Computed values

With GGA-PBEsol, we obtain for MnBAsO in Pmc21 (at 12 GPa) a mean atomic volume of 11.5 Å^3/atom.
Calculations on ordered AlP0.8As0.2 in R-3m, #166 with rVV10 yield an average DOS within approximately ±0.2 eV of the Fermi level of 0.321 states/eV per atom.
Calculations on ZrAgAl in P-62m, #189 with HSE yield an average DOS within approximately ±0.2 eV of the Fermi level of 0.244 states/eV per atom, a Voigt–Reuss–Hill shear modulus of 62.19 GPa, a polycrystalline Young's modulus (Hill) of 158.9 GPa, a stiffness matrix element C11 of 193.0 GPa, a stiffness matrix element C12 of 77.04 GPa and a stiffness matrix element C13 of 88.90 GPa.
With HSE, we obtain for InGaO3 II (+0.75% shear strain between [1-100] and [0001]) a computed electronic band gap of 3.29 eV. In the lab, unstrained InGaO3 (β-Ga2O3 type, C2/m) shows a band gap of 3.3 eV (approximate).
With DD-r2SCANH, we obtain for Zn2SnGeN4 in Pmn21 a computed electronic band gap of 2.05 eV.
With MACE-MPA-0 (machine-learned potential), we obtain for Sc5Sb4Te in Immm, #71 a formation energy per atom of -1.00 eV/atom.
With MACE-MPA-0 (machine-learned potential), we obtain for Ag5Pd5Sn2 in Pmmm, #47 (Pmmm order with 67% unlike pairs) a formation energy per atom of -0.22 eV/atom.
With WC, we obtain for Cd2HgZnTe4 in Cm, #8 (remark: doubtful: it includes the strain energy of another functional's geometry) a formation energy per atom of -0.21 eV/atom.
With rVV10, we obtain for C11H24Cl6In2Te2 in P-1, #2 an effective mass of electrons of 1.23 m_e.
Calculations on La3Se4 in R-3m, #166 with r2SCAN+rVV10 yield a stiffness matrix element C33 of 37.39 GPa and a stiffness matrix element C44 of 7.06 GPa.
With GGA-PBEsol, we obtain for TiV2Ga3 in Cmmm, #65 a formation energy per atom of -0.34 eV/atom.
With PBEsol+U+SOC, we obtain for RbPrS2 in R-3m, #166 a largest on-site spin moment of 1.868 Bohr magnetons and a largest orbital moment magnitude on any atom of 1.126 Bohr magnetons.
With PBEsol+SOC, we obtain for CsKReBr6 in F-43m, #216 (remark: not the ground state; doubtful) an effective mass of electrons of 1.65 m_e.
Calculations on FeRhNi4 in Amm2 with GGA-PBEsol yield a unit cell dimension a of 4.073 Å, a cell parameter along the b axis of 7.546 Å, a c-axis length of 4.357 Å, a crystallographic density Dx of 9.759 g/cc, a mean nearest-neighbour distance of 2.485 Å and a minimum first-shell distance around Fe of 2.481 Å.
With WC, we obtain for MoTlCl6 in Fm-3m, #225 a net spin moment of 0.12 μB/atom.
Calculations on PdNi2Zn in P4/mmm, #123 with PET-OMat-S (machine-learned potential) yield a lowest optical phonon frequency at Γ (imaginary shown as negative) of 128.7 cm⁻¹.